Cr2MoCo5 (space group No. 65)
functional: DFT (PBEsol)
remark: doubtful: the cell and its end members may not have kept one structure
formation energy referenced to the Cmmm phases of Cr3Co5 and Mo3Co5: 29.32 meV per atom